r2SCAN predicts that Ag$_6$Cd$_3$Sb$_4$Se$_9$S$_3$ (R3, No. 146) has a phonon thermal conductivity κ$_{ph}$ in the direction where it is highest, from the Boltzmann equation with r2SCAN at 300 K of 0.37 W/m-K. Meep, on r2SCAN predicts that BaPbTiNbO$_6$ (F$\bar{4}$3m, No. 216) has an ER of the wire-grid polarizer (WGP) at 248 nm of 43.7 dB and a wire-grid transmission for the passed polarisation at 248 nm of 35 %.